Computed values

crystal  symmetry  case  functional  remark  substitution energy E_sub [eV]
NbPd2Al  P4/mmm  Ge incorporated on the Al sublattice, 1 in 8  PBEsol  -  1.27
Sn2PtS2Se4  P3m1  P substituting for S (next to 3 Pt), 1 in 8  r²SCAN+rVV10  -  0.83
MgCd3S3Se  Pm  I incorporated on the S sublattice (site 3 of 3), 1 in 12  r²SCAN+rVV10  -  1.70
Ag2Bi2O2SSe  P4mm  P incorporated on the Se sublattice, 1 in 4  r²SCAN+rVV10  doubtful: it includes the strain energy of another functional's geometry  1.88
IrSn  P-3m1  Li substituting for Ir, 1 in 18  PET-OMAD-S (machine-learned potential)  -  -0.32
YB4  P4/mbm  Cd incorporated on the Y sublattice, 1 in 8  r2SCAN  -  4.95
HfNi2ZnAl4  I4/mmm  Ti incorporated on the Hf sublattice, 1 in 4  r²SCAN+SOC  doubtful: it includes the strain energy of another functional's geometry  0.08
Cs3RbHg2Sn2  Pm  Ba substituting for Rb, 1 in 4  PBEsol  doubtful  -0.35
MnCoGe  P6_3/mmc  Mg incorporated on the Co sublattice, 1 in 12  r2SCAN  doubtful  1.08
WSnS4  P-3m1  P incorporated on the S sublattice (site 3 of 4), 1 in 24  r²SCAN+D3(BJ)  -  1.66
Cu2ZnSiSe4  Pmn21  Ni substituting for Si, 1 in 4  MACE-MPA-0 (machine-learned potential)  -  1.16
PtAg3  I4/mmm  Cu substituting for Ag (site 1 of 2), 1 in 24  r²SCAN+D3(BJ)-ATM  -  0.26
Ca3BPO3  P6_3/mmc  Al incorporated on the B sublattice, 1 in 6  r²SCAN+rVV10  -  1.68
Cd3S2Te  Fdd2  Cl incorporated on the S sublattice (site 3 of 3), 1 in 8  r2SCAN  -  0.76
rock-salt HfN  -  Cu incorporated on the Hf sublattice, 1 in 27  optPBE-vdW  doubtful  3.46
Cs4Rb2SbBi  P-6m2  K substituting for Cs (next to 1 Bi, 4 Cs, 3 Rb and 3 Sb), 1 in 16  PBEsol  -  0.12
MgHg2Zn2Se5  I-4m2  Cd incorporated on the Mg sublattice, 1 in 5  PBEsol  -  1.28
ScInGa2O6  Cm  N incorporated on the O sublattice (next to 3 Ga), 1 in 18  MACE-MPA-0 (machine-learned potential)  -  3.97
SrRuGe3  I4mm  Cu incorporated on the Ru sublattice, 1 in 5  SevenNet-l3i5 (machine-learned potential)  -  0.34
MoSi2-type Cr2Al  -  Ni incorporated on the Cr sublattice, 1 in 18  optB88-vdW  doubtful: it includes the strain energy of another functional's geometry  -0.35
Ba2CuO3  Immm  Hf incorporated on the Ba sublattice, 1 in 10  PBEsol  doubtful: two programs disagree under PBEsol  -2.07
In3GaAs4  Amm2  Ge incorporated on the Ga sublattice, 1 in 4  PET-OMat-S (machine-learned potential)  -  0.81
Ti5Si2Bi  Fmmm  Al incorporated on the Si sublattice, 1 in 8  r2SCAN  -  1.49
NbRh  Pmma  In incorporated on the Nb sublattice (site 1 of 2), 1 in 12  HSE06  -  0.23
Ba2MgAu6Si  R-3m  Pd substituting for Au, 1 in 18  PBEsol  -  -0.17
delta′-Ti2N  I41/amd  Se substituting for N, 1 in 10  r2SCAN  -  4.94
BaSi4O9  P-6c2  Ir substituting for Si (4-fold site), 1 in 8  PBEsol  -  8.73
YSc2Al  P4mm  Sn incorporated on the Al sublattice, 1 in 8  PBEsol  -  -0.63
K2NbSnO6  Fm-3m  Ga substituting for Sn, 1 in 4  r2SCAN  -  1.99
Hf2AuN  P63/mmc  In substituting for Au, 1 in 8  PBEsol  -  0.14
Y6UO12  R-3  S substituting for O (4-fold site), 1 in 24  MACE-MPA-0 (machine-learned potential)  -  4.09
SrMg11Pt  C2/m  La incorporated on the Sr sublattice, 1 in 4  PBEsol  -  -0.30